{"formula": "U2N2Te", "sg": "I4/mmm", "case": "(1 0 1) surface, 3.7 Å thick film", "xc": "DFT-r2SCAN", "D(E) averaged from about 0.2 eV below to about 0.2 eV above EF [states/eV per atom]": 0.472, "spin polarization near EF [%]": 100, "largest single-site spin moment (m_max) [Bohr magnetons]": 1.964}
{"formula": "PtNi3O6", "sg": "R3", "case": "neutral Ni vacancy (site 3 of 3), 40-atom cell", "xc": "HLE16", "remark": "doubtful", "total spin moment per cell [Bohr magnetons]": 0.003, "largest single-site spin moment (m_max) [Bohr magnetons]": 1.426}
{"formula": "Ta2TiC3", "sg": "P-3m1", "case": "neutral Ta_Ti defect, 48-atom supercell", "xc": "DFT-HSE06", "D(E) averaged from about 0.4 eV below to about 0.4 eV above EF [states/eV per atom]": 0.265}
{"formula": "AgAl4", "sg": "I4/mmm", "case": "Pd substituting for Ag, 1 in 5", "xc": "DFT-r2SCAN", "remark": "doubtful", "D(E) averaged from about 0.4 eV below to about 0.4 eV above EF [states/eV per atom]": 0.300}